Computed values

Crystal, System, Method, Remark, Result
O impurity at the Mo(110)/bcc-Ta(110) coincidence-site-lattice interface, "1 solute per 0.63 nm², 9:8 surface unit cell match, twist angle 19.5°, Ta strain 1.1% and 1.1%", DFT-r2SCAN, "not checked against measurements; an idealized interface, with no sites tried inside the Ta; an atom of the conductor has entered the other material", segregation energy from an interstitial site in bulk Mo (negative if bound) (most stable site) -2.62 eV
α-cristobalite SiO2(101) with 4.9 single silanols per nm², "intact adsorbed AlMeCl2, coverage 0.61 per nm²", r2SCAN on r2SCAN+rVV10 geometries, -, shift of the vacuum level by the adsorbate (relative to the adsorbate-free surface) 0.29 eV